DFT results

F-terminated α-cristobalite SiO₂(101) (4.9 F nm⁻²), etch step (*O)SiF3 + COF2(g) → *OCOF + SiF4(g) (COF2 breaking the last Si-O back bond; once the site has reacted with 2 HF), simulation cell of 1.63 nm² / transition-state theory on HSE06-D3(BJ)//r2SCAN+rVV10 (remark: r2SCAN+rVV10 missed its lab check on barriers) / log10 of the rate of crossing the barrier in s⁻¹ (from the gas at 1 Torr, per free site, 25 °C) -32.3 / log10 of the rate of crossing the barrier in s⁻¹ (from the gas at 1 Torr, per free site, 250 °C) -18.7 / log10 of the rate of crossing the barrier in s⁻¹ (from the gas at 1 Torr, per free site, 600 °C) -11.2 / log10 of the rate constant of crossing the barrier in s⁻¹ (from the adsorbed state, 25 °C) -26.9 / log10 of the rate constant of crossing the barrier in s⁻¹ (from the adsorbed state, 250 °C) -11.1 / log10 of the rate constant of crossing the barrier in s⁻¹ (from the adsorbed state, 600 °C) -2.7
dissociation of adsorbed SiHOC(CH₃)(CHC(CH₃)(O)) into acac* and SiH* on Rh(111), acac: acetylacetonate / rev-vdW-DF2 (remark: not checked against measurements) / reaction energy (each species adsorbed separately) 0.34 eV
fluorinated α-Al₂O₃(0001), θ(F) = 15.3 nm⁻², reaction Al* + 3 F* + 2 HNMe2(g) → Al vacancy + AlF(NMe2)2(g) + 2 HF(g) at a top Al atom (originally bonded to 3 O and 3 F), surface area of 1.37 nm² per cell / ωB97M-V//r2SCAN+rVV10 (remark: r2SCAN+rVV10 missed its lab check on which materials etch) / overall reaction energy per atom removed 6.62 eV
Ru [No. 194], random distribution of Al on the Ru sublattice, defect-to-lattice-site ratio 6.2:100 / r2SCAN on PBEsol geometries / rough share of the projected density of states at the Fermi level (on Ru) 100 % / rough share of the projected density of states at the Fermi level (on Al) 0.0 %
zinc-blende Ge₀.₅Si₀.₅, C substitutional on Si (C_{Si}), RTA, T = 300 K, defect concentration 1×10²⁰ cm⁻³, charge state 0, ordered model / HSE06 (partly with r2SCAN force constants) + T-matrix and Boltzmann transport (remark: the same calculation in r2SCAN missed its lab check; the real, disordered material conducts heat much less well) / phonon frequency (below which 50% of the heat is carried) 1.8 THz / phonon mean free path (below which 50% of the heat is carried) 1100 nm
GaInO₄Zn [No. 10], interstitial O (Oᵢ), Ga and Zn ordered in rows, charge +1, spin 1/2, about Cs symmetry, nucleus: In with 6 O at 2.16 to 2.24 Å, 4.64 Å from the atom with the most spin / PBEsol on HSE06 geometries (remark: the state is in doubt) / quadrupole coupling eQVzz/h of ¹¹⁵In 182 MHz / net spin on the atom (in its Voronoi cell) -0.001 electrons
bare TiN(100), reaction C2H3O2* → CH3* + CO2 at a full inhibitor layer of acetic acid (bound by AcOH → C2H3O2* + ½ H2; 5.6 per nm²), 1.78 nm² cell / transition-state theory on rev-vdW-DF2//r2SCAN+rVV10 (remark: r2SCAN+rVV10 missed its lab check on layers' densities and losses; a higher saddle may lie on the way; faster ways of decomposing weren't searched; with estimated vibrations) / log10 of the net rate per site in s⁻¹, ignoring competing reactions (150 °C) -16.2 / log10 of the net rate per site in s⁻¹, ignoring competing reactions (250 °C) -10.6 / log10 of the net rate per site in s⁻¹, ignoring competing reactions (350 °C) -6.7 / log10 of the net rate per site in s⁻¹, ignoring competing reactions (450 °C) -4.0
an As dangling bond (backed by two Ga) with added H near the interface of Al2O3 on As-terminated GaAs(001), 0.7 Å into the GaAs from interface 1, the upper As-terminated (001) face of GaAs against Al2O3 / HSE06 (remark: one site in one model; a lower structure may be missing; not checked against measurements) / binding energy (positive if bound) relative to interstitial H 7.3 Å into the GaAs (Fermi level at the VBM of GaAs) 0.26 eV / binding energy (positive if bound) relative to interstitial H 7.3 Å into the GaAs (Fermi level at mid-gap of GaAs) 1.51 eV / binding energy (positive if bound) relative to interstitial H 7.3 Å into the GaAs (Fermi level at the CBM of GaAs) 1.16 eV
amorphous HfO₂ with 6.7 OH/nm², full inhibitor layer of ethanethiol (bound by EtSH + OH* → C2H5S* + H2O), 1.19 nm² periodic slab, molecular surface concentration 3.3 nm⁻² / rev-vdW-DF2//r2SCAN+rVV10 (remark: r2SCAN+rVV10 missed its lab check on layers' densities and losses; one patch of a glass that a learned potential made) / mean reaction energy per molecule 0.04 eV / reaction energy of putting back the most weakly held molecule 0.19 eV
amorphous In-Ga-Zn oxide (In:Ga:Zn = 1:2:1), O atom (bonded to 1 In and 2 Ga; 2.62 Å from the defect) at an O vacancy holding one H (charge +1; as H on metal; the missing O was bonded to 1 In, 2 Ga and 1 Zn; nearest metals Ga at 1.8 Å, In at 2.0 Å, Ga at 2.5 Å, Zn at 2.6 Å and Ga at 3.7 Å) / r²SCAN (remark: not checked against measurements; a learned potential made the glass; without the cell's charged background, about 0.2 eV higher per unit of positive charge; with the core hole its sign may differ) / initial-state O 1s binding-energy shift (relative to its element's mean in the defect-free film) 0.15 eV / initial-state O 1s binding-energy shift (relative to the same atom without the defect) 0.34 eV
fragmentation pathway [SiBr₂]⁺ → SiBr + [Br]⁺ (gas phase) / ωB97M-V//ωB97X-D3(BJ) (remark: not checked against measurements) / dissociation energy at 0 K 6.13 eV
6-fold site of α-AlF₃(011̄2), ligand transfer F* + BCl3 → Cl* + BFCl2, which hands Cl to a top Al atom (originally bonded to 6 F; already with 2 Cl in place of as many F), surface area of 1.92 nm² per cell / RPBE//r2SCAN+rVV10 (remark: not checked against measurements) / adsorption energy before reaction (negative if bound) 0.17 eV / reaction energy (from the separated reactants to the adsorbed products, before desorption) 2.03 eV
c-In₂O₃, P substitutional on O (P_{O}), q = +5, P relaxed off-site to a vacancy–interstitial-like geometry, no electron–phonon scattering, defect density 1e20 cm⁻³ / HSE06 (partly with r2SCAN force constants) + T-matrix and Boltzmann transport (remark: the same calculation in r2SCAN missed its lab check on dopants that give free carriers; the defect's scattering is probably a little low; may not be converged in the phonon mesh; rough, as an atom is too loosely held to be harmonic) / lattice thermal conductivity at 200 K 7.30 W/(m K) / lattice thermal conductivity at 400 K 4.85 W/(m K) / lattice thermal conductivity at 600 K 3.86 W/(m K)
second transition state in the aqueous cleavage of the Si-C bond of Si(OH)3-CH=CH2 (a cluster model of a low-k film, as made or after a plasma) by HF2⁻, 3 further explicit waters, etchant at 1 mol/L, associative path; at this point: Si-C breaks and H transfer / ωB97M-V/SMD//B3LYP-D4 / Si-C Wiberg bond order (bond to the leaving group) 0.37 / intrinsic atomic orbital charge on the central Si 1.88 e / intrinsic atomic orbital charge on the leaving C -0.63 e
second intermediate of In-As bond breaking in the aqueous etching of InAs by H₃PO₄ (modeled with the InCl₂(H₂O)-AsH₂ cluster), 3 further explicit waters, etchant at 1 mol/L, a path on which the metal first binds the new group; at this point: with the bond whole and a new group other than water on the metal / ωB97M-V/SMD//B3LYP-D4 / In-As Wiberg bond order (bond to the leaving group) 0.55 / intrinsic atomic orbital charge on the central In 1.19 e / intrinsic atomic orbital charge on the leaving As 0.32 e
the gas-phase dissociation PtI4⁻ → PtI3⁻ + I / ωB97M-V//ωB97X-D3(BJ) (remark: not checked against measurements) / dissociation energy at 0 K 1.41 eV
BaCd [Pm-3m], r2SCAN structure / LAK + Boltzmann transport with a constant mean free path (remark: the same calculation in r2SCAN missed its lab check) / ordinary weak-field Hall coefficient at 295 K (negative if electron-like) 1.82 ×10⁻¹⁰ m³/C
bare W(110) vs. a-SiO₂ (4.1 OH/nm²), initial uptake of HfCl4 after the inhibitor (dimethylamino)trimethylsilane (100 Pa; a full layer wherever it stays), p_precursor = 10 Pa / transition-state theory on optB88-vdW//r2SCAN+rVV10 (no better than guessing on published processes) (remark: r2SCAN+rVV10 missed its lab check on sticking probabilities; first steps on ideal surfaces, not a film's selectivity; one patch of a glass that a learned potential made; the slab has a lower form; this approach missed its lab check on selectivity; uptake on SiO2 may be too high; uptake on W(110) is rough) / log10 of the uptake rate on W(110) over that on SiO2 (150 °C) 7.0 / log10 of the uptake rate on W(110) over that on SiO2 (250 °C) 5.7
the gas-phase dissociative ionization e⁻ + FeBr(CO)2 → Fe(CO)2⁺ + Br + 2 e⁻ / ωB97M-V//ωB97X-D3(BJ) (remark: not checked against measurements; a ground state's spin is unsure) / thermochemical threshold energy at 0 K 9.94 eV
bare MgO(100), surface Mg atom (bonded to 5 O, and to F of the adsorbate; level with the adsorbate-free surface's top heavy atom) beside reacted F2 (split into 2 × F (on Mg)), coverage 0.71 per nm² / PBEsol ΔSCF on r2SCAN+rVV10 geometries (remark: its lab check passed, but had no case like this; other products may be lower) / core-level Mg 2p3/2 binding-energy shift (relative to the substrate's own line) 1.06 eV
elementary step C₂H₆* → 2CH₃* on Al₃Sc(111) (Al/Sc-terminated) / RPBE//rev-vdW-DF2 (remark: the reactant is unbound in this method, so this means little) / activation barrier from the adsorbed reactant 2.65 eV
bare Pt(111) vs. a-SiO₂ (4.1 OH/nm²), initial uptake of HfCl4 after the inhibitor bis(dimethylamino)dimethylsilane (100 Pa; a layer with a one-molecule gap in each cell wherever it stays), p_precursor = 10 Pa / transition-state theory on r2SCAN+rVV10 (no better than guessing on published processes) (remark: this method missed its lab check on sticking probabilities; first steps on ideal surfaces, not a film's selectivity; one patch of a glass that a learned potential made; the slab has a lower form; this approach missed its lab check on selectivity; uptake on Pt(111) may be too high; uptake on SiO2 may be too high) / log10 of the uptake rate on Pt(111) over that on SiO2 (150 °C) 0.1 / log10 of the uptake rate on Pt(111) over that on SiO2 (250 °C) 0.5 / log10 of the uptake rate on Pt(111) over that on SiO2 (350 °C) 1.1
a-Si₃N₄ with 4.3 NH₂/nm² and 4.3 NH/nm², (cyclopentadienyl)tris(dimethylamido)hafnium adsorbed on a full inhibitor layer of trichloro(propyl)silane (bound by Si(nPr)Cl3 + H* → SiC3H7Cl2* + HCl; 2.6 per nm²), A = 1.16 nm² per cell / r2SCAN+rVV10 (remark: one patch of a glass that a learned potential made; the slab has a lower form) / shortest distance from the molecule's H to an inhibitor's Cl 2.73 Å / height of the precursor's Hf above the undisturbed layer's top heavy atom 1.6 Å / net Bader charge of the adsorbed molecule 0.01 e
decomposition of adsorbed Ti(CH₃C(CH₂)CH₃)Cl₃ to adsorbed TiCl₃ and CH₃C(CH₂)CH₃ on the aluminum-terminated (110) surface of γ-TiAl / harmonic transition-state theory on RPBE//rev-vdW-DF2 / log10 of the forward rate constant in s⁻¹ (200 °C) 10.0 / log10 of the forward rate constant in s⁻¹ (300 °C) 10.6 / log10 of the forward rate constant in s⁻¹ (400 °C) 11.0
B₇WY₃ [No. 63], geometry optimized at the r²SCAN level, axis convention a < c < b / r2SCAN + spin-orbit coupling / ballistic conductance per area (across the (111) plane) 0.121 ×10¹⁵ S/m²
bare (111)-oriented copper surface, S atom (bonded to H, and to 3 Cu of the surface) of intact adsorbed SH, areal coverage of 1.14 per square nanometer / r2SCAN ΔSCF on r2SCAN+rVV10 geometries / core-level S 2p3/2 binding energy (from the Fermi level, calibrated to one measured line) 161.97 eV
diamond cubic Si [No. 227], Cl interstitial defect complexed with S on a lattice site (Clᵢ–S_{Si}), charge 0, spin 1/2, about Cs symmetry, nucleus: Si with 4 Si at 2.35 to 2.36 Å, 3.4 Å from the atom with the most spin / r2SCAN on HSE06 geometries (remark: the isotropic part lacks core polarization) / isotropic ²⁹Si hyperfine coupling a -31.4 MHz / axial ²⁹Si hyperfine coupling b (A∥ = a + 2b) 1.66 MHz
neutral hydrolysis of the Si-O bond in the silicon oxynitride cluster model Si(NHSiH₃)₂(OH)-OSiH₃ in water, pure water, 3 explicit water molecules added, via the associative pathway / ωB97M-V/SMD//B3LYP-D4 (remark: this method missed its lab check) / Gibbs energy of the reactant complex relative to the separated reactants (25 °C) 16.8 kJ/mol / Gibbs energy of the intermediate relative to the separated reactants (adduct, 25 °C) 87.1 kJ/mol / Gibbs energy of the product complex relative to the separated reactants (25 °C) 29.0 kJ/mol
an isolated pair of neutral P and Ge atoms, lowest electronic state found, spin-unrestricted / scalar-relativistic r2SCAN / expectation value of S² (1.1 Å apart) 0.76 / expectation value of S² (1.2 Å apart) 0.76 / expectation value of S² (1.3 Å apart) 0.76 / expectation value of S² (1.4 Å apart) 0.76 / expectation value of S² (1.5 Å apart) 0.76 / expectation value of S² (1.6 Å apart) 0.76
Hf-alloyed CaTiO₃ perovskite with 6 Hf on the Ti sublattice per 8 formula units, single SQS, zero stress, space group P1, pseudocubic axes with a ≤ b ≤ c / r2SCAN+rVV10 (remark: not checked against measurements; the cell is polar, so this may be a frozen ferroelectric's response; includes local shifts around the defects) / ionic polarization from formal charges 5.4 μC/cm²
iron-doped Hf₀.₅Zr₀.₅O₂ in the polar Pca2_1 phase, Fe on 6.25% of cation sites with compensating V_O on 1.56% of O sites, fully relaxed, single Hf₁₅Zr₁₅Fe₂O₆₃ SQS / r2SCAN+rVV10 (remark: not checked against measurements) / mean optical permittivity 4.99
Heusler InPt₂Sc, r²SCAN geometry / r2SCAN + Boltzmann transport with a constant relaxation time (remark: this method missed its lab check on Hall coefficients for a constant mean free path; the lattice has imaginary phonons at 295 K in one or more functionals) / ordinary weak-field Hall coefficient at 295 K (negative if electron-like) 0.374 ×10⁻¹⁰ m³/C